Calculated properties

PET-MAD-S 1.6 (machine-learned potential) predicts that InBPSb (R3m) (biaxial ε_∥ = +3%, (0001) plane) has an E_strain of 18.34 meV per atom and a mean in-plane stress (negative in compression) of 4.297 GPa.
non-SCC DFTB (tight binding) gives rutile-type SiO2 (-1% [100] uniaxial strain) an E_strain of 0.732 meV per atom and a uniaxial stress (tension positive) of -3.105 GPa.
DFT (PBEsol) predicts that fluorite CeO2 (biaxial ε_∥ = -1.5%, (001) plane) has an E_strain of 8.059 meV per atom and a mean in-plane stress (negative in compression) of -6.262 GPa.
DFT (PBEsol) predicts that hcp Mg (P63/mmc) (biaxial ε_∥ = -3%, (0001) plane) (remark: doubtful) has an E_strain of 6.316 meV per atom.
DFT (PBE) gives KTaO3 (Pm-3m) (+2% biaxial strain in the (001) plane, other dimensions held) an E_strain of 14.82 meV per atom and a mean in-plane stress (negative in compression) of 8.763 GPa.
DFT (PBEsol) predicts that half-Heusler TiCoSb (ε_biax = +2.4% in the (001) plane, all other strains zero) has an E_strain of 20.10 meV per atom and a mean in-plane stress (negative in compression) of 7.994 GPa.
DFT (PBE) gives Ga2AlNAs2 (I-4m2) (ε_biax = +2% in the (001) plane, all other strains zero) an E_strain of 8.637 meV per atom and a mean in-plane stress (negative in compression) of 3.542 GPa.
MACE-MPA-0 (machine-learned potential) predicts that zinc-blende ZnS (biaxial ε_∥ = +1%, (001) plane) has an E_strain of 0.948 meV per atom and a mean in-plane stress (negative in compression) of 0.752 GPa.
PET-OMAD-S (machine-learned potential) gives B2NP (P3m1) (+1.8% shear strain between [11-20] and [1-100]) an E_strain of 1.341 meV per atom and a tangential stress of 2.661 GPa.
rigid-ion Morse (force field) predicts that rutile SnO2 (P42/mnm) (-1.5% biaxial strain in the (001) plane) has an E_strain of 7.003 meV per atom and a mean in-plane stress (negative in compression) of -6.400 GPa.
DFT-LDA gives HfSiC2 (R3m) (+1% biaxial strain in the (0001) plane, other dimensions held) an E_strain of 3.124 meV per atom and a mean in-plane stress (negative in compression) of 3.917 GPa.
PET-OMat-S (machine-learned potential) predicts that rock-salt SrSe (biaxial ε_∥ = +3%, (001) plane) has an E_strain of 15.74 meV per atom and a mean in-plane stress (negative in compression) of 2.512 GPa.
PBE+D4 predicts that zinc-blende GaAs (F-43m) (biaxial ε_∥ = -1.5%, (001) plane) has an E_strain of 3.755 meV per atom and a mean in-plane stress (negative in compression) of -1.789 GPa.
MACE-MPA-0 (machine-learned potential) predicts that BeCdSSe (P3m1) (ε_biax = -2.25% in the (0001) plane, all other strains zero) has an E_strain of 7.685 meV per atom and a mean in-plane stress (negative in compression) of -2.641 GPa.
Stillinger-Weber (force field) gives zinc-blende CdTe (F-43m) (-1.5% uniaxial strain along [001]) an E_strain of 0.781 meV per atom and a uniaxial stress (tension positive) of -0.481 GPa.
PBE+D3(BJ) predicts that rock-salt CaTe (Fm-3m) (ε_biax = +2% in the (001) plane, all other strains zero) has an E_strain of 7.946 meV per atom and a mean in-plane stress (negative in compression) of 1.973 GPa.